Computed values

Within HSE06 on r2SCAN geometries, a Zn atom (bonded to 4 O; 3.51 Å from the defect) at an O vacancy holding one H (charge -1; as H on metal; the missing O was bonded to 1 Ga and 3 Zn; nearest metals Zn at 2.0 Å, Ga at 2.0 Å, In at 2.1 Å, Zn at 2.8 Å and Ga at 2.9 Å) in amorphous InGaZnO₄ quenched at 3 K/ps (remark: such values missed their lab check; a learned potential made the glass; metals trap two of the electrons, and in HSE06 such forms are almost never as stable as charge +1; the sign means little, as η is near 1) is found to have a C_Q (e²qQ/h) of ⁶⁷Zn of 15.5 MHz.